Calculated properties

compound & case & method & remark & apparent activation energy relative to the separated reactants [eV] & transition-state energy difference between the inhibited and uninhibited surfaces (inhibited − uninhibited, each at its best site) [eV] \\
\hline
clean Mo(110) & reaction AlCl3 → AlCl2* + Cl* at a full inhibitor layer of (dimethylamino)trimethylsilane (bound by SiMe3(NMe2) → SiC5H14N* + ½ H2; 2.0 per nm²), 1.54 nm² periodic slab model & r2SCAN+rVV10 & not checked against measurements; a higher saddle may lie on the way; the inhibitors move aside, over an unknown barrier & -2.40 & 0.30 \\